HSE06 on r²SCAN geometries gives a Ga atom (bonded to 4 O at 1.81 to 1.88 Å) (the 3rd highest in coupling of 4 such) in reduced-density amorphous InGaZnO4 (ρ = 5.24 g cm⁻³) (defect-free, quenched sample 3) (remark: such values missed their lab check; a learned potential made the glass) a quadrupole coupling C_Q of ⁷¹Ga of -12.4 MHz.